Lu2O2(O2) (P-3m1) by r²SCAN => formation energy -3.1 eV atom⁻¹
LaBiO2Se (I41/amd) by HSE => formation energy -2.1 eV atom⁻¹
Ag8BrCl (Amm2, orthorhombic) by r²SCAN => mean atomic volume 21 Å³ per atom
Cu3In6SiTe13Tl (P1, triclinic), temperature: 300 by r²SCAN => lattice thermal conductivity κL in the c direction at 300 K from the phonon BTE with the r2SCAN functional 0.25 W/m·K
RbNaMgBr2Cl2 (P21/c) by r²SCAN => mean atomic volume 28 Å³ per atom
As4CdZn (F222, orthorhombic), temperature: 900, bands: hse06, carriers: holes, doping: 19 by strained cells' levels (r2SCAN, without spin-orbit coupling) => DP constant for holes 0.7 eV
NaC3 (P-3m1) by r2SCAN+rVV10 => mean atomic volume 15 Å³ per atom
Sc3P2Te (P63/mmc), spin-orbit: if heavy by Ziman's formula (on r2SCAN's electron-phonon coupling, with PBEsol's spin-orbit correction) => (1/ρ)(dρ/dT) of the phonon-limited resistivity at 300 K in r2SCAN with any SOC correction 0.401 % per K
B4IrRh4Sr2 (Fmmm, orthorhombic), spin-orbit: if heavy by Eliashberg theory (on r2SCAN's linear response, with PBEsol's spin-orbit correction) => ξ_clean (r²SCAN, incl. spin-orbit coupling correction, if any) 78 nm, spread of the SC gap Δ(k) over the FS (r2SCAN, incl. any SOC correction) 88 %, electron–phonon coupling constant times mean square phonon energy (r2SCAN, including any spin–orbit correction) 956 meV²
Ga3Li (P4_2/mnm, tetragonal) by GGA-PBEsol => magnetic moment 0.0 Bohr magnetons per atom
CuS2 (R3m) by r²SCAN => root mean square Fermi velocity 4.93 10⁵ m/s, plasma energy along the a direction 4.13 eV, b-axis plasma frequency 4.13 eV, plasma energy along the c direction 3.67 eV
Bi4Se5S (C2/m) by the Bethe-Salpeter equation for an X-ray absorption spectrum (on r2SCAN's bands) => X-ray absorption cross section at the first maximum of the sulfur K edge from the Bethe–Salpeter equation 0.29 Mb
MgN5Ti4 (I4/m, tetragonal) by GGA-PBEsol => G-modulus 202 GPa, E 486 GPa
In4Ru2SnZn (P4_2/m, tetragonal), temperature: 600, bands: hse06, carriers: holes, doping: 19 by r2SCAN's bands fitted to HSE06's (with spin-orbit coupling) => energy gap Eg of the band structure used, at the HSE06+SOC level 0.50 eV
maricite-type FeNaO4P by r2SCAN+U => magnetic moment 0.0 Bohr magnetons per atom
LiNi6O7 (C2/m, monoclinic) by r²SCAN => ρ 6.36 g cm⁻³, energy relative to competing phases 25 meV atom⁻¹, energy of cohesion 4.78 eV atom⁻¹, D(EF) 0.66 per eV per atom
BeS3Si (P-42m, tetragonal) by r²SCAN => ρ 2.33 g cm⁻³, energy relative to competing phases 36 meV atom⁻¹, energy of cohesion 4.38 eV atom⁻¹
BeNi2Si (Fm-3m, cubic), (111) face, spin polarization neglected by r²SCAN => E_surf 2.0 J m-2
Cd3GeLi2Se3Te3 (P1, triclinic), bands: hse06, direction: fastest, kelvin: 300, field: 100, length: 50 by ensemble Monte Carlo (on r2SCAN's valleys corrected by HSE06) => peak electron drift velocity 0.94 10⁷ cm/s, applied field needed to bring electrons to 90% of their highest drift velocity 60 kV/cm, drop in electron drift velocity from its peak to its value at twice the peak field 16 %, electron drift velocity at 100 kV/cm 0.93 10⁷ cm/s, average carrier energy for electrons under a 100 kV/cm applied field 0.227 eV, electron ⟨v⟩ over the first 50 nm travelled at F = 100 kV/cm 1.12 10⁷ cm/s
CrFe8Sb8Ta7 (F-43m, cubic), (111) face by r²SCAN => E_surf 1.9 J m-2
Ge4MnTe2 (P-3m1, trigonal) by HSE => computed E_gap 0.0 eV
AlB2-type TaB2 (P6/mmm) by r²SCAN => ρ 12.30 g cm⁻³, energy relative to competing phases 65 meV atom⁻¹, energy of cohesion 7.46 eV atom⁻¹, D(EF) 0.31 per eV per atom; vs experimental value: density 12.5 g/cm³ (given as specific gravity), cohesive energy 502.9 kcal/mol (derived from the formation enthalpy)
Mg5Al16O3 (I4/mmm) by r²SCAN => G-modulus 43 GPa, E 111 GPa
GaCr2Te4 (Fd-3m) by r²SCAN => largest local moment 3.39 Bohr magnetons, μ_0M_s 0.40 T, magnitude of the spin polarization at the Fermi level 67 %, energy advantage of parallel spin alignment over the best alternative arrangement 56 meV per magnetic atom